Calculations on migration of the Fe_Ga–Vac_Ga pair in gallium arsenide (GaAs) (path: the lowest for long-range travel, charge -3) with HSE06 (remark: the same calculation in r2SCAN missed its lab check) yield an activation volume for migration (positive when the barrier increases with pressure) of -1.8 Å^3, a dE_m/dε for in-plane biaxial strain, (001) plane (ε > 0 in tension, min. over orientations) of -25 meV/%, a maximum ∂E_m/∂ε_biax over orientations, (001) plane, tensile strain positive of 75 meV/%, a lowest (signed) strain coefficient of the migration energy among orientations, under uniaxial tension along [110] of -31 meV/% and a largest (most positive) strain coefficient of the migration energy among orientations, under uniaxial tension along [110] of 54 meV/%.
With HSE06, we obtain for S_i diffusion in rutile germanium dioxide (path: the lowest for long-range travel along one line, charge +2) (remark: a rival form or path lies close; not checked against measurements) an activation volume for migration (positive when the barrier increases with pressure) of 1.7 Å^3, a ∂E_m/∂ε_biax in the (001) plane, tensile strain positive of -238 meV/%, a lowest (signed) strain coefficient of the migration energy among orientations, under uniaxial tension along [100] of -79 meV/% and a largest (most positive) strain coefficient of the migration energy among orientations, under uniaxial tension along [100] of -52 meV/%.
Calculations on Cr_i diffusion in wurtzite beryllium oxide in No. 186 (path: the lowest for long-range travel within one plane, charge +3) with r2SCAN (remark: a rival form or path lies close; not checked against measurements) yield an activation volume for migration (positive when the barrier increases with pressure) of -0.6 Å^3.
Calculations on F migration by the vacancy mechanism in monoclinic ZrO2 in P21/c (path: the lowest for long-range travel within one plane, on O's site, paired with a vacancy of O, charge +1) with DD-r2SCAN (remark: a rival form or path lies close; not checked against measurements) yield an activation volume for migration (positive when the barrier increases with pressure) of -0.8 Å^3, a ∂E_m/∂ε_biax in the (001) plane, tensile strain positive of 3 meV/% and a change in migration barrier per unit tensile strain, uniaxial stress along [100] of -13 meV/%.
With PBEsol, we obtain for In_i diffusion in cubic scandium oxide (path: the lowest for long-range travel, charge +3) (remark: a rival form or path lies close; not checked against measurements) an activation volume for migration (positive when the barrier increases with pressure) of 7.6 Å^3, a dE_m/dε for in-plane biaxial strain, (001) plane (ε > 0 in tension, min. over orientations) of -115 meV/%, a maximum ∂E_m/∂ε_biax over orientations, (001) plane, tensile strain positive of -65 meV/%, a lowest (signed) strain coefficient of the migration energy among orientations, under uniaxial tension along [110] of -64 meV/% and a largest (most positive) strain coefficient of the migration energy among orientations, under uniaxial tension along [110] of -1 meV/%.
Calculations on migration of the W_Ta–Vac_Ta pair in cubic tantalum carbide (path: the lowest for long-range travel) with r2SCAN (remark: a rival form or path lies close; not checked against measurements) yield an activation volume for migration (positive when the barrier increases with pressure) of 8.3 Å^3, a dE_m/dε for in-plane biaxial strain, (001) plane (ε > 0 in tension, min. over orientations) of -450 meV/%, a maximum ∂E_m/∂ε_biax over orientations, (001) plane, tensile strain positive of -206 meV/%, a lowest (signed) strain coefficient of the migration energy among orientations, under uniaxial tension along [100] of -191 meV/% and a largest (most positive) strain coefficient of the migration energy among orientations, under uniaxial tension along [100] of 16 meV/%.
Calculations on Ni_i diffusion in zinc oxide (ZnO) (path: the lowest for long-range travel within one plane, charge +2) with PBEsol (remark: a rival form or path lies close; a doubtful electronic state; not checked against measurements) yield an activation volume for migration (positive when the barrier increases with pressure) of 5.2 Å^3.
Calculations on migration of the Sc_In–Vac_In pair in cubic indium oxide (path: the lowest for long-range travel, charge -3) with r2SCAN (remark: a rival form or path lies close; not checked against measurements) yield an activation volume for migration (positive when the barrier increases with pressure) of 1.9 Å^3, a dE_m/dε for in-plane biaxial strain, (001) plane (ε > 0 in tension, min. over orientations) of -117 meV/%, a maximum ∂E_m/∂ε_biax over orientations, (001) plane, tensile strain positive of 117 meV/%, a lowest (signed) strain coefficient of the migration energy among orientations, under uniaxial tension along [110] of -42 meV/% and a largest (most positive) strain coefficient of the migration energy among orientations, under uniaxial tension along [110] of 66 meV/%.
With PBEsol, we obtain for Ca migration by the interstitial mechanism in Cu2O in Pn-3m (path: the lowest for long-range travel, charge +2) (remark: a rival form or path lies close; not checked against measurements) an activation volume for migration (positive when the barrier increases with pressure) of -10.2 Å^3, a dE_m/dε for in-plane biaxial strain, (001) plane (ε > 0 in tension, min. over orientations) of -16 meV/%, a maximum ∂E_m/∂ε_biax over orientations, (001) plane, tensile strain positive of 89 meV/%, a lowest (signed) strain coefficient of the migration energy among orientations, under uniaxial tension along [110] of -43 meV/% and a largest (most positive) strain coefficient of the migration energy among orientations, under uniaxial tension along [110] of 40 meV/%.
With HSE06, we obtain for migration of the Zn_Al–Vac_Al pair in theta-alumina in No. 12 (path: the lowest for long-range travel along one line, charge -4) (remark: the pair may not be bound; a rival form or path lies close; not checked against measurements) an activation volume for migration (positive when the barrier increases with pressure) of 12.2 Å^3, a ∂E_m/∂ε_biax in the (001) plane, tensile strain positive of -296 meV/% and a change in migration barrier per unit tensile strain, uniaxial stress along [100] of 39 meV/%.
With HSE06, we obtain for interstitial vanadium diffusion in c-boron nitride (path: the lowest for long-range travel, charge +2) (remark: a change of spin could lower the barrier; a rival form or path lies close; not checked against measurements) an activation volume for migration (positive when the barrier increases with pressure) of -1.3 Å^3, a dE_m/dε for in-plane biaxial strain, (001) plane (ε > 0 in tension, min. over orientations) of 47 meV/%, a maximum ∂E_m/∂ε_biax over orientations, (001) plane, tensile strain positive of 56 meV/%, a lowest (signed) strain coefficient of the migration energy among orientations, under uniaxial tension along [110] of -59 meV/% and a largest (most positive) strain coefficient of the migration energy among orientations, under uniaxial tension along [110] of 106 meV/%.